DFT results

tetragonal LiO4I (space group I41/a, no. 88) | MACE-MPA-0+D3(BJ) (machine-learned potential) (remark: doubtful: it relaxed to a cell whose proportions differ from the given one's by over 8%) | formation enthalpy -0.93 eV per atom
CaMoO4 (calcium molybdenum oxide), (001)-cut slab, about 8 Å thick, with S for the outermost O | HSE06@PBE | EA 4.21 eV
W4Se5Te3 (space group P3m1), Bi substituting for Se (site 3 of 5), 1 in 15 | optB86b-vdW (remark: doubtful) | total spin moment per cell 0.000 Bohr magnetons | maximum local spin moment 0.000 Bohr magnetons
CdInAlO4 (space group Cm), neutral In vacancy, under -1.6% of biaxial strain in the (11-20) plane (on the ordered crystal's own axes), 28-atom cell, from the pure elements | DFT (PBEsol) | energy of formation 8.52 eV
HfTiO4 (space group P2/c), (001) surface, 5.1 Å film | revPBE | EA 3.17 eV
NbV5Ga2 (space group P-4m2) | DFT (PBEsol) (remark: doubtful: it includes the strain energy of another functional's geometry) | formation enthalpy -0.17 eV per atom
orthorhombic MoRe2O9 (space group Cmmm, no. 65) | LAK (remark: doubtful) | N(E) within ~0.4 eV of EF 0.287 states/eV per atom
InAl3C3 (space group P-6m2), Sn substituting for In, 1 in 4 | DFT (PBEsol) | energy of substitution -0.08 eV
orthorhombic TiCdH3F3 (space group Pmmm, no. 47) | DFT (PBEsol) | N(E) within ~0.4 eV of EF 0.136 states/eV per atom | spin polarisation in the vicinity of the Fermi level 50.87 % | maximum local spin moment 0.363 Bohr magnetons
LiC (space group Immm), (010) surface, 4.8 Å film | DFT (PBEsol) | E_vac − E_VBM 5.97 eV
CuAl2-type RhZr2, neutral vacancy on the rhodium sublattice (V_Rh), 24-atom cell, Rh-rich | r2SCAN+D3(BJ)+SOC (remark: doubtful: it includes the strain energy of another functional's geometry) | energy of formation 3.24 eV
Sr3P4 (space group Fdd2), (010) surface, 8.6 Å film | DFT (PBEsol) | EA 2.23 eV
(11-20) rhombohedral NiCoSi4 surface (space group R-3m, no. 166), 7.5 Å film | DFT (PBEsol) | nearest-neighbor distance averaged over all atoms 2.305 Å | z_max − z_min of the slab's atomic positions 5.776 Å | closest atom–atom distance 2.280 Å
InGaN2 (space group Pmn21), (100) surface, 6.8 Å film | PET-OMat-S (machine-learned potential) | surface energy σ 1.25 J m⁻²
rock-salt PbSe (space group Fm-3m), neutral F interstitial, 32-atom cell, Se-rich | DFT (PBE) | energy of formation -1.73 eV
rutile SnO2 (space group P42/mnm), Ge substituting for Sn, 1 in 8 | DFT (PBEsol) | energy of substitution 0.39 eV